Formula	Symmetry	System	Theory	Remark	Result
LaNi3Cu2	Cmmm, #65	-	MACE-MPA-0 (machine-learned potential)	without LO-TO splitting	highest zone-center phonon 259 cm⁻¹
Ba2ZrS2Te2	I4/mmm, #139	-	r2SCAN	doubtful: the gap is so narrow that the bands may be inverted	hole mass (harmonic mean over directions) 0.336 m_e
ordered Mg0.5Zn0.5Se	P-4m2, #115	2 GPa	LC-ωPBE	-	computed band gap 7.7 eV
Mo2WRu3Ni6	C2/m	-1.2% biaxial strain in the (001) plane	r2SCAN	-	lowest optical phonon at the zone centre (negative if imaginary) 88.83 cm⁻¹
TaAu	P4/nmm, #129	+2.4% uniaxial deformation along [100]	PBEsol	-	density of states within about 0.2 eV of the Fermi level 0.735 states/eV per atom; mean Fermi velocity 5.262 10⁵ m/s; energy relative to the unstrained cell 5.547 meV/atom; uniaxial stress, positive in tension 3.588 GPa
NaCaP	F-43m, #216	-	PBEsol	-	formation energy -0.8 eV per atom
Cd4Zn2SeS3Te2	C2, #5	(001) in-plane biaxial strain of -3%	HSE06	-	lattice constant a 5.813 Å; lattice constant b 17.49 Å; lattice constant c 6.214 Å; density 5.314 g/cm³; mean distance to the nearest neighbour 2.515 Å; shortest distance from Se to its first shell of neighbours 2.498 Å
ordered RbAuSe0.5Te0.25S0.25	Imm2, #44	4 GPa	HSE06	-	computed smallest direct gap 3.013 eV